DFT results

Zn at the [001] Σ13 (320) symmetric tilt grain boundary in fcc Cu, one solute atom per 0.69 nm² by GGA-PBEsol (remark: the same calculation in r2SCAN missed its lab check) => solute binding energy at the most stable site relative to a substitutional site in bulk Cu, negative if bound -0.19 eV